Simulation summary

* K2CaCl4 (potassium calcium chloride) (C2/m), (010) plane strained biaxially by +2%: GGA-PBEsol ε(0) 7
* In6WO12 (indium tungsten oxide) (R-3), -3.6% [0001] uniaxial strain: r²SCAN ε(0) 38
* TiSnGe2O8 (Imm2): GGA-PBEsol ε(0) 37
* ordered Ge0.5Si0.5O2 (Cmmm): r²SCAN ε(0) 12
* NaAg2TiF7 (Cm): GGA-PBEsol ε(0) 11
* Sr3Ga3Ge2SbO14 (P321), (0001) plane strained biaxially by +1.5%: GGA-PBEsol ε(0) 15
* ordered Ba0.5Sr0.5O2 (Cmmm), (100) plane strained biaxially by +1%: DFT-LDA ε(0) 21
* ordered Sr0.5Ca0.5F2 (Cmmm): GGA-PBEsol ε(0) 7
* Al3GaO6 (Pc), +2% uniaxial strain along [010]: GGA-PBEsol ε(0) 14
* Sr2Mg3AsP7 (Cm): GGA-PBEsol (remark: doubtful) ε(0) 24
* ordered Zn0.25Mg0.75S0.75Se0.25 (R3m): r²SCAN ε(0) 7
* KLiZrF6 (potassium lithium zirconium fluoride) (P312): GGA-PBEsol ε(0) 6